Simulation summary

According to DFT-LDA, Mg3ZnO4 in No. 166 has an average volume per atom of 9.3 Å^3/atom.

According to rSCAN, Ir2NiSi6 in No. 164 (lattice parameters set to Co2NiSi6 values) has a DOS near EF (about ±0.2 eV) of 0.183 states/eV per atom.